Computed values

With PET-OMat-S (machine-learned potential), we obtain for a (11-20) slab of TaNbCN (R3m, No. 160) (9.5 Å film) a surface energy γ of 2.46 J m⁻². With DFT (PBE), we obtain for a (010) slab of SiO2 (Cc, No. 9) (13.2 Å film) a surface energy γ of 1.74 J m⁻². As measured, SiO2 (amorphous) has a mean surface energy of 0.27 J/m² (surface enthalpy). With r2SCAN+rVV10, we obtain for a (010) slab of Ru2PtNi (C2/m, No. 12) (5.4 Å film) (remark: doubtful: it includes the strain energy of another functional's geometry) a surface energy γ of 2.95 J m⁻². With rev-vdW-DF2, we obtain for a (001) slab of pyrite-type RhSe2 (12.2 Å film) (remark: doubtful: it includes the strain energy of another functional's geometry) a surface energy γ of 0.69 J m⁻². With PET-OMat-S (machine-learned potential), we obtain for a (110) slab of CoPd2Ni (Pmmm, No. 47) (4.3 Å film) a surface energy γ of 1.52 J m⁻². Calculations on a (010) slab of NbWMo (Fmm2, No. 42) (9.0 Å film) with r2SCAN meta-GGA yield a surface energy γ of 2.92 J m⁻². Calculations on a (110) slab of Cu4OS (P-43m, No. 215) (9.6 Å film) with SevenNet-0 (machine-learned potential) yield a surface energy γ of 0.32 J m⁻². With PET-MAD-S 1.6 (machine-learned potential), we obtain for a (10-10) slab of wurtzite MgTe (4.0 Å film) a surface energy γ of 0.28 J m⁻². With DFT-LDA, we obtain for a (100) slab of ZrTiSi2 (Pmn2_1, No. 31) (7.4 Å film) (remark: doubtful: it includes the strain energy of another functional's geometry) a surface energy γ of 2.18 J m⁻². With DFT (PBE), we obtain for a (100) slab of Pt2GeSi (Pmn2_1, No. 31) (7.3 Å film) a surface energy γ of 1.24 J m⁻². With optB88-vdW, we obtain for a (10-10) slab of Ta2NbN3 (P-62m, No. 189) (9.0 Å film) (remark: doubtful: it includes the strain energy of another functional's geometry) a surface energy γ of 3.55 J m⁻². Calculations on a (11-20) slab of WCo (P-6m2, No. 187) (5.4 Å film) with DFT (PBE) yield a surface energy γ of 2.62 J m⁻².